Na2Ni5O10 (P-1) was studied in r²SCAN+U, where its mean electron mass equals 6.90 electron masses.
ThP2N4 (C2) was studied in r2SCAN meta-GGA, where its mean electron mass equals 2.00 electron masses.
Within r²SCAN+rVV10, Ra2MgP2 (Cmc21) is found to have a mean electron mass of 0.23 electron masses.
Sr4Hf3SnO12 (P-1) was studied in r2SCAN meta-GGA, where its mean electron mass equals 0.48 electron masses.
K3O3N (I4cm) was studied in r2SCAN meta-GGA, where its mean electron mass equals 16.00 electron masses.
Within r²SCAN+U, V2SbO6 (P4_2nm) is found to have a mean electron mass of 9.40 electron masses.
Within r²SCAN+U, MnLi2O2F (P-1) is found to have a mean electron mass of 2.90 electron masses.
Within r²SCAN+U, Ni5ZrO4(BO3)2 (Pmc21) is found to have a mean electron mass of 2.10 electron masses.